formula & system & method & remark & result \\
\hline
elementary step HCOOH* → HCOO* + H* on Mo(321) precovered with 2.4 cyclopentadienyl groups per nm² & surface cell area 1.67 nm² & RPBE//rev-vdW-DF2 & the layer has a lower arrangement that the search missed & intrinsic activation energy of the surface step, from the adsorbed reactant 0.38 eV; E$_{a}$ of the reverse step, with the products adsorbed apart as the reference 1.76 eV \\
reaction Ir(C2H4)2(Cp)* → Ir(cyclo[CCHCHCHCH])(C2H4)2* + H* on Si-terminated IrSi(011) (axes b < a < c) & - & optB88-vdW//rev-vdW-DF2 & the same calculation in rev-vdW-DF2 missed its lab check; the barrier may be far too high, as the path may not begin at the reactant's lowest pose & intrinsic activation energy of the surface step, from the adsorbed reactant 1.15 eV \\
the reaction Al(CH3CH(CH2)CH3)(Cp)* → Al(CH3CH(CH2)CH3)* + (Cp)* on Al/Ru-terminated RuAl(110) & - & RPBE//rev-vdW-DF2 & an adsorbate's ring lies on the surface, and has nearly left its metal & intrinsic activation energy of the surface step, from the adsorbed reactant 0.07 eV \\
reaction Al(CH3)3* → Al(CH3)2* + CH3* on Al/Ni-terminated NiAl(110) precovered with 2.4 dmap per nm² & 1.64 nm² cell, dmap: 1-dimethylamino-2-propoxide & optB88-vdW//rev-vdW-DF2 & the same calculation in rev-vdW-DF2 missed its lab check on clean surfaces' barriers; the layer has a lower arrangement that the search missed; the saddle has no imaginary mode on a rigid slab & intrinsic activation energy of the surface step, from the adsorbed reactant 0.29 eV \\
reaction NiCp(NO)* → Ni(NO)* + (Cp)* on Si-terminated NiSi2(111) precovered with 15.6 Ni per nm² & surface cell area 1.15 nm² & optB88-vdW//rev-vdW-DF2 & the same calculation in rev-vdW-DF2 missed its lab check on clean surfaces' barriers; the surface itself rearranges & intrinsic activation energy of the surface step, from the adsorbed reactant 0.57 eV; E$_{a}$,app (from the gas-phase reactant) -1.88 eV \\
surface reaction HCOOH* → HCOO* + H* over Rh(211) in the presence of 1.7 adsorbed acac groups per nm² & 1.78 nm² cell, acac: acetylacetonate & RPBE//rev-vdW-DF2 & - & intrinsic activation energy of the surface step, from the adsorbed reactant 0.29 eV; E$_{a}$ of the reverse step, with the products adsorbed apart as the reference 1.16 eV \\
SiCl$_{3}$–Cl bond-breaking step SiCl$_{4}$* → SiCl$_{3}$* + Cl* on Si-terminated CoSi$_{2}$(111) with 0.7 iPr-dad nm⁻² preadsorbed & 1.49 nm² cell, iPr-dad: 1,4-diisopropyl-1,4-diazabutadiene & rev-vdW-DF2 & this method missed its lab check on clean surfaces' barriers & intrinsic activation energy of the surface step, from the adsorbed reactant 0.93 eV; E$_{a}$,app (from the gas-phase reactant) 0.41 eV \\
reaction Zr(CH3O)(MeCp)2(CH3)* → Zr(CH3O)(MeCp)2* + CH3* on Si-terminated ZrSi2(021) (axes c < a < b) & - & rev-vdW-DF2 & this method missed its lab check; only an estimate, as no saddle converged & intrinsic activation energy of the surface step, from the adsorbed reactant 0.29 eV; E$_{a}$,app (from the gas-phase reactant) -1.13 eV \\
dissociation of adsorbed HCOOH into adsorbed CHOH and O on PF$_{3}$-precovered Ir(111) (2.9 PF$_{3}$ per nm²) & surface cell area 1.03 nm² & r²SCAN+rVV10//rev-vdW-DF2 & the same calculation in rev-vdW-DF2 missed its lab check on clean surfaces' barriers & intrinsic activation energy of the surface step, from the adsorbed reactant 0.99 eV; E$_{a}$ of the reverse step, with the products adsorbed apart as the reference 0.80 eV; coverage-induced shift of the transition-state energy from its clean-surface value, both relative to the gas phase 0.05 eV \\
MeCp–SiCl bond breaking, cyclo[C(CH$_{3}$)(SiCl)CHCHCHCH]* → (MeCp)* + SiCl*, on Si-terminated HfSi (210) (lattice parameters b < c < a) & - & RPBE//rev-vdW-DF2 & a lower path, on which other bonds change too, may exist & intrinsic activation energy of the surface step, from the adsorbed reactant 0.63 eV \\
reaction RuO(chd)* → Ru(chd)* + O* on Ru(10-15) precovered with 11.8 O per nm² & 1.35 nm² cell, chd: 1,3-cyclohexadiene & RPBE//rev-vdW-DF2 & the layer rearranges into a higher form than its reference, and a lower one may exist; an adsorbed state may be short-lived; the search may have missed a lower arrangement of the layer & intrinsic activation energy of the surface step, from the adsorbed reactant 0.12 eV \\
CH$_{3}$CH$_{2}$CH_ads → CH$_{3}$CH$_{2}$C_ads + H_ads on aluminum-terminated Ni$_{2}$Al$_{3}$(10-11) & - & RPBE//rev-vdW-DF2 & - & intrinsic activation energy of the surface step, from the adsorbed reactant 1.54 eV \\
AlCl3* dissociation to AlCl2* + Cl* on the (110) face of Al-terminated Al3Ti carrying 3.6 N(CH3)2 per nm² & 1.4 nm² cell & r²SCAN+rVV10//rev-vdW-DF2 & the same calculation in rev-vdW-DF2 missed its lab check on clean surfaces' barriers; the barrier may be too high, as the path starts above the reactants' lowest state & intrinsic activation energy of the surface step, from the adsorbed reactant 1.45 eV; E$_{a}$,app (from the gas-phase reactant) -0.47 eV; coverage-induced shift of the transition-state energy from its clean-surface value, both relative to the gas phase 1.38 eV \\
the reaction SiCl2I2* → SiCl2I* + I* on Ni/Si-terminated NiSi(010) (axes b < a < c) & - & rev-vdW-DF2 & this method missed its lab check & intrinsic activation energy of the surface step, from the adsorbed reactant 0.19 eV; E$_{a}$,app (from the gas-phase reactant) -0.67 eV \\
the reaction SiF2CH3* → SiFCH3* + F* on Pt(111) & - & RPBE//rev-vdW-DF2 & - & intrinsic activation energy of the surface step, from the adsorbed reactant 1.76 eV \\
Co(CO)$_{3}$(NO)* ⟶ Co(CO)$_{3}$* + NO* on Co/Si-terminated CoSi(100) with a CO areal density of 3.4 per nm² & surface cell area 1.17 nm² & rev-vdW-DF2 & this method missed its lab check on clean surfaces' barriers; an adsorbed state may be short-lived; it may split as it lands; the barrier may be too high, as the path starts above the reactants' lowest state & intrinsic activation energy of the surface step, from the adsorbed reactant 0.52 eV \\
the reaction Ti(CH3)Cl3* → Ti(CH2)Cl3* + H* on Al-terminated γ-TiAl(110) precovered with 8.8 CH3 per nm² & 1.37 nm² cell & r²SCAN+rVV10//rev-vdW-DF2 & the same calculation in rev-vdW-DF2 missed its lab check on clean surfaces' barriers; the surface itself rearranges; the layer has a lower arrangement that the search missed; the search may have missed a lower arrangement of the layer; may include a further rebuilding of the surface; the layer is metastable; only an estimate, as no saddle converged; the slab's lower magnetic state isn't used & intrinsic activation energy of the surface step, from the adsorbed reactant 1.36 eV \\